ilmenite-type magnesium titanium trioxide, substitutional Bi impurity at the Mg site, on 1 of 8 sublattice sites by optB86b-vdW -> total spin moment m_s of the cell 0.998 Bohr magnetons, highest spin moment of any atom 0.402 Bohr magnetons
Heusler TiCo2Al (Fm-3m), Pt substituting for Ti, 1 in 8 by DFT-r2SCAN (remark: doubtful: two programs disagree under PBEsol) -> total spin moment m_s of the cell 9.999 Bohr magnetons
Li2NbO6Ta (R3), substitutional Ti impurity at the Ta site, on 1 of 4 sublattice sites by DFT-r2SCAN -> total spin moment m_s of the cell 1 Bohr magnetons, highest spin moment of any atom 0.206 Bohr magnetons
α-germanium(II) selenide, substitutional Nb impurity at the Ge site, 6.25% Nb substitution by GAM -> total spin moment m_s of the cell 3.001 Bohr magnetons, highest spin moment of any atom 1.877 Bohr magnetons
Al3As2Ga3P4 (Cm), neutral P monovacancy (site 2 of 4), 36-atom host supercell by DFT (LDA) (remark: doubtful) -> total spin moment m_s of the cell 0.000 Bohr magnetons, highest spin moment of any atom 0.000 Bohr magnetons
wurtzite GaP (P63mc), Se substituting for Ga, 6.25% Se by mBEEF -> total spin moment m_s of the cell 1 Bohr magnetons, highest spin moment of any atom 0.258 Bohr magnetons
ordered In0.75Ga0.25Se (R3m), neutral Ga monovacancy, 32-atom host supercell by HSE06+D3(BJ) (remark: doubtful) -> total spin moment m_s of the cell 0.500 Bohr magnetons, highest spin moment of any atom 0.061 Bohr magnetons
akimotoite (magnesium metasilicate) (R-3), substitutional Hf impurity at the Mg site, on 1 of 14 sublattice sites by WC -> total spin moment m_s of the cell 2 Bohr magnetons
β-dimagnesium silicate, substitutional Na impurity at the Mg site (site 1 of 3), on 1 of 8 sublattice sites by DFT (LDA) -> total spin moment m_s of the cell 1 Bohr magnetons, highest spin moment of any atom 0.196 Bohr magnetons
Li8O16Se3Te (P2), neutral Li monovacancy (site 5 of 5), 28-atom host supercell by RS-DDH -> total spin moment m_s of the cell 1 Bohr magnetons
hexagonal perovskite Ba3CaO9Ru2, neutral interstitial Ru, 30-atom host supercell by DFT-r2SCAN (remark: not the ground state) -> total spin moment m_s of the cell 8 Bohr magnetons, highest spin moment of any atom 1.363 Bohr magnetons
AsGaNa (C2/m), neutral Na monovacancy, 36-atom host supercell by r²SCAN+D3(BJ) (remark: doubtful) -> total spin moment m_s of the cell 0.156 Bohr magnetons, highest spin moment of any atom 0.007 Bohr magnetons
Cd4HgSe8Zn3 (P3m1), neutral Cd monovacancy (site 4 of 4), 48-atom host supercell by DFT-PBEsol (remark: doubtful) -> total spin moment m_s of the cell 0.214 Bohr magnetons, highest spin moment of any atom 0.035 Bohr magnetons
hexagonal perovskite Ba5Nb4O15, substitutional Sc impurity at the Nb site (3-fold site), on 1 of 4 sublattice sites by LDA+U -> total spin moment m_s of the cell 2 Bohr magnetons, highest spin moment of any atom 0.636 Bohr magnetons
As2BaNa4 (R-3m), neutral Ba on the Na site (11-fold site), 28-atom host supercell by DFT-HSE06 (remark: doubtful) -> total spin moment m_s of the cell 0.000 Bohr magnetons, highest spin moment of any atom 0.000 Bohr magnetons
InSiTe3 (P-31m), substitutional Ru impurity at the In site, on 1 of 6 sublattice sites by rVV10 (remark: doubtful) -> total spin moment m_s of the cell 0.482 Bohr magnetons, highest spin moment of any atom 0.163 Bohr magnetons